full-Heusler Co2GaHf; HSE12; calculated VBM–CBM gap 0.00 eV